First-principles data

DFT-PBEsol gives Mg at the coherent twin boundary of a Σ3 (111)[1-10] symmetric tilt bicrystal of fcc Al (areal solute density 1.21 atoms/nm²) (remark: the same calculation in r2SCAN missed its lab check; the solute's site lies off the boundary plane) a segregation energy from its most stable site in bulk Al (negative if bound) (most stable site) of -0.03 eV.